Calculated properties

[WC] Ag3In3Bi2 (Pmm2), at 4 GPa: density of states within about 0.2 eV of the Fermi energy = 0.393 states/eV per atom
[DFT (PBE)] InPb2 (I4/mmm): density of states within about 0.2 eV of the Fermi energy = 0.537 states/eV per atom, mean carrier speed at the Fermi energy = 11.93 10⁵ m/s
[DFT (PBE)] MoZrN2 (R-3m), ε_biax = +0.75% in the (10-10) plane: density of states within about 0.2 eV of the Fermi energy = 0.545 states/eV per atom, mean carrier speed at the Fermi energy = 4.768 10⁵ m/s, mean in-plane normal stress in the tension-positive convention = 2.784 GPa
[r²SCAN+rVV10] Ni2LuB2Ge (I4/mmm): density of states within about 0.2 eV of the Fermi energy = 0.331 states/eV per atom
[DFT (LDA)] AgCo (P-6m2), -3.6% strain along the [11-20] axis, no transverse cell relaxation: density of states within about 0.2 eV of the Fermi energy = 1.292 states/eV per atom, mean carrier speed at the Fermi energy = 2.660 10⁵ m/s, electron spin polarization in an energy window around EF = -75.50 %, highest spin moment of any atom = 1.589 Bohr magnetons, strain energy = 17.61 meV atom⁻¹, uniaxial tensile stress (negative in compression) = -12.61 GPa
[DFT (LDA)] Cu5Ca (P6/mmm): density of states within about 0.2 eV of the Fermi energy = 0.440 states/eV per atom
[DFT (PBE)] Co3Pt2Fe2 (I4/mmm): density of states within about 0.2 eV of the Fermi energy = 1.071 states/eV per atom, electron spin polarization in an energy window around EF = -68.05 %, highest spin moment of any atom = 2.762 Bohr magnetons
[DFT (PBEsol)] CuRu3 (Pmm2): density of states within about 0.2 eV of the Fermi energy = 1.195 states/eV per atom, mean carrier speed at the Fermi energy = 2.877 10⁵ m/s, G_VRH = 120.4 GPa, Young's modulus E in the Hill approximation = 318.0 GPa, Voigt-Reuss-Hill Poisson ratio ν_VRH = 0.321, polycrystalline longitudinal elastic wave velocity vl = 6.234 km s⁻¹
[DFT (r2SCAN)] NiRuGe2 (Pmc2_1), ε_biax = +1.2% in the (001) plane: density of states within about 0.2 eV of the Fermi energy = 0.230 states/eV per atom, strain energy = 3.160 meV atom⁻¹, mean in-plane normal stress in the tension-positive convention = 3.149 GPa
[DFT (PBE)] CrB-type CaSi (Cmcm), at a pressure of 6 GPa: density of states within about 0.2 eV of the Fermi energy = 0.443 states/eV per atom
[DFT (PBEsol)] Sn2Ag3Co3 (R-3m): density of states within about 0.2 eV of the Fermi energy = 1.121 states/eV per atom, electron spin polarization in an energy window around EF = -64.20 %, highest spin moment of any atom = 1.522 Bohr magnetons
[DFT (PBEsol)] NiCoFe2 (Pmmm), ε_biax = +3% in the (100) plane: density of states within about 0.2 eV of the Fermi energy = 1.023 states/eV per atom, mean carrier speed at the Fermi energy = 2.926 10⁵ m/s, electron spin polarization in an energy window around EF = -57.59 %, highest spin moment of any atom = 2.566 Bohr magnetons, strain energy = 21.46 meV atom⁻¹, mean in-plane normal stress in the tension-positive convention = 9.875 GPa
[optB88-vdW] Ni3Cu3Sn2 (Amm2): density of states within about 0.2 eV of the Fermi energy = 0.514 states/eV per atom
[DFT (PBEsol)] Ga5Co2Ru3 (R-3m) (remark: doubtful): density of states within about 0.2 eV of the Fermi energy = 0.581 states/eV per atom
[DFT (PBE)] Co6MoTi (P4/mmm): density of states within about 0.2 eV of the Fermi energy = 0.977 states/eV per atom
[rVV10] Ga2NP (P-6m2) (remark: doubtful): density of states within about 0.2 eV of the Fermi energy = 0.121 states/eV per atom
[r²SCAN+rVV10] BN (P-6m2), optimized from the WC prototype: density of states within about 0.2 eV of the Fermi energy = 0.201 states/eV per atom, mean carrier speed at the Fermi energy = 9.193 10⁵ m/s, C11 = -2576 GPa, C12 = 3433 GPa, C13 = 1.97 GPa, C33 = 1141 GPa
[PBEsol+SOC] Mo3TaS8, 2D sheet: density of states within about 0.2 eV of the Fermi energy = 0.287 states/eV per atom
[DFT (PBEsol)] Pb3GeSn2 (Imm2), ε_biax = +4.5% in the (010) plane: density of states within about 0.2 eV of the Fermi energy = 0.250 states/eV per atom, strain energy = 27.87 meV atom⁻¹, mean in-plane normal stress in the tension-positive convention = 2.593 GPa
[DFT (PBEsol)] FeCoAs2 (Pmn21), +2.4% biaxial strain in the (001) plane, other dimensions held (remark: doubtful): density of states within about 0.2 eV of the Fermi energy = 0.411 states/eV per atom, strain energy = 19.51 meV atom⁻¹
[DFT (LDA)] Al2CuIr (P4mm): density of states within about 0.2 eV of the Fermi energy = 0.416 states/eV per atom, mean carrier speed at the Fermi energy = 4.208 10⁵ m/s
[DFT (PBE)] Ga2Co3Rh2Fe3 (P4mm): density of states within about 0.2 eV of the Fermi energy = 0.526 states/eV per atom, electron spin polarization in an energy window around EF = -38.40 %, highest spin moment of any atom = 2.977 Bohr magnetons
[DFT (LDA)] Cu3BaO4 (Cmmm), shear strain of +2.4% between the [100] and [001] directions: density of states within about 0.2 eV of the Fermi energy = 0.372 states/eV per atom, strain energy = 0.577 meV atom⁻¹, tangential stress = 0.513 GPa
[DFT (r2SCAN)] NbAg (R-3m): density of states within about 0.2 eV of the Fermi energy = 0.829 states/eV per atom, mean carrier speed at the Fermi energy = 6.114 10⁵ m/s, energy per atom referenced to the Pmma structure = 18.92 meV atom⁻¹
[PBE+D3(BJ)] Sn2VS6 (P-3m1), -2% [11-20] uniaxial strain: density of states within about 0.2 eV of the Fermi energy = 0.252 states/eV per atom, electron spin polarization in an energy window around EF = 87.53 %, highest spin moment of any atom = 1.146 Bohr magnetons, strain energy = 3.001 meV atom⁻¹, uniaxial tensile stress (negative in compression) = -2.436 GPa
[DFT (r2SCAN)] Al2CuAg (Imm2), using the NiCuAl2 cell parameters: density of states within about 0.2 eV of the Fermi energy = 0.204 states/eV per atom, mean carrier speed at the Fermi energy = 8.657 10⁵ m/s
[DFT (PBEsol)] PtAgCuAl (Pmmm), -0.5% uniaxial strain along [010]: density of states within about 0.2 eV of the Fermi energy = 0.380 states/eV per atom, mean carrier speed at the Fermi energy = 6.979 10⁵ m/s, strain energy = 0.106 meV atom⁻¹, uniaxial tensile stress (negative in compression) = -0.277 GPa
[DFT (r2SCAN)] NiPtRu2 (P3m1), (0001)-plane biaxial strain: -1.5%, cell clamped out of plane (remark: doubtful: the k-mesh, or the interpolation on it, may be too coarse): density of states within about 0.2 eV of the Fermi energy = 1.192 states/eV per atom
[vdW-DF-C09] SbNbAs2Cl2 (P3m1), on the lattice of SbNbP2Cl2: density of states within about 0.2 eV of the Fermi energy = 0.651 states/eV per atom
[DFT (PBEsol)] ZnC6 (P6/mmm), using the AgC6 cell parameters (remark: doubtful): density of states within about 0.2 eV of the Fermi energy = 0.031 states/eV per atom
[rVV10] Ge2SbGaTe5 (P3m1): density of states within about 0.2 eV of the Fermi energy = 0.288 states/eV per atom
[DFT (PBE)] MoTiN (R3m): density of states within about 0.2 eV of the Fermi energy = 0.566 states/eV per atom, mean carrier speed at the Fermi energy = 3.661 10⁵ m/s, ħω_p (directional average) = 4.183 eV, in-plane Drude plasma frequency = 4.237 eV, Drude ħω_p (c-axis component) = 4.072 eV, directionally averaged resistivity–mean free path product = 11.49 10⁻¹⁶ Ω m²